* Pt3ZrSi2 (P6/mmm, hexagonal): HSE06 heat of formation -0.74 eV/atom
* BiAu (Cmcm, orthorhombic): r2SCAN lowest zone-center optical phonon frequency (negative if imaginary) 50.45 1/cm
* Mo2Ti3Si3C8 (P3m1, trigonal): HSE06 heat of formation 0.05 eV/atom
* GaCo4Y (F-43m, cubic), -1% uniaxial strain along [001]: r2SCAN calculated band gap 0.00 eV
* CuRb4KO2Se (P4/mmm, tetragonal): RS-DDH calculated band gap 3.27 eV
* GaAl4 (I4/m, tetragonal): PBEsol lowest zone-center optical phonon frequency (negative if imaginary) 138.6 1/cm
* GaCe3N (Pm-3m, cubic): PBEsol+SOC density of states within about 0.2 eV of the Fermi energy 2.150 states/eV per atom, maximum site-projected spin moment 0.466 Bohr magnetons, largest single-atom μ_orb (magnitude) 0.238 Bohr magnetons
* Be2SSe (I-42d, tetragonal), at 16 GPa: PBEsol calculated Eg (direct) 2.266 eV